DFT results

- (100)-oriented In₃GaAlSb₅ surface [Imm2], film thickness 6.8 Å: vdW-DF3-opt1 (remark: doubtful: it includes the strain energy of another functional's geometry) surface energy 0.57 J/m2
- Ba₈IrO₂ [P1̄], neutral carbon in an interstitial position, 33-site supercell: HSE density of states within about 0.4 eV of the Fermi level 0.715 states/eV per atom
- B3AlNAs3 [Amm2]: GGA-PBEsol bulk modulus 138 GPa
- Ca₄Cd₃Ag [Im3̄m]: r²SCAN density of states within about 0.4 eV of the Fermi level 0.660 states/eV per atom, energy of mixing from CaAg and CaCd in the Pm-3m structure 13.11 meV/atom
- BaSrPt₈B₂ [P6/mmm], substitutional carbon on the boron site, 1/6 substitution: r²SCAN substitution energy 2.38 eV
- SrSc2O4 [Fd-3m], neutral O vacancy, 56-atom cell, from the pure elements: HSE (remark: doubtful: it includes the strain energy of another functional's geometry) formation energy 6.39 eV
- SiN2 [Pa-3], Mg substituting for Si, 1 in 16: r²SCAN substitution energy 4.64 eV
- K₂LiSb [Cmcm], neutral lithium-on-antimony antisite, 32-site supercell: r²SCAN mean outward shift of the defect site's first shell of neighbours 0.139 Å, largest shift of a host atom 0.236 Å
- (110)-oriented WCr₈ surface [I4/mmm], film thickness 6.1 Å: r²SCAN density of states within about 0.2 eV of the Fermi level 1.065 states/eV per atom
- (112̄0)-oriented CaCdPH surface [P6₃mc], film thickness 8.4 Å: r²SCAN electron affinity 2.61 eV
- TiTa2W8, (001) film, about 14 Å thick (on the ordered crystal's own axes): v2-sregTM work function 4.07 eV
- FeCo₂B [Pna2₁]: GGA-PBEsol volume 9.1 Å³/atom
- Ru₅Co₇ [P3m1], substitutional nickel on the ruthenium site (site 4 of 5), doped with 6.67% nickel: BEEF-vdW density of states within about 0.4 eV of the Fermi level 1.105 states/eV per atom, spin polarisation near the Fermi level -20.70 %, net spin moment of the cell 28.96 μB, largest spin moment on one atom 1.661 μB
- Ge₆Se₅S [Imm2]: r²SCAN+rVV10 density of states within about 0.4 eV of the Fermi level 0.085 states/eV per atom, energy of mixing from GeS and GeSe in the Amm2 structure 3.764 meV/atom
- cadmium selenide [R3m], neutral cadmium-site vacancy (site 1 of 3), supercell size: 42 atoms, chemical potential limit: Cd-rich: SCAN+rVV10 (remark: doubtful: it includes the strain energy of another functional's geometry) formation energy 3.75 eV
- silicon monotelluride [P3̄m1]: DFT-LDA (remark: doubtful) density of states within about 0.4 eV of the Fermi level 0.177 states/eV per atom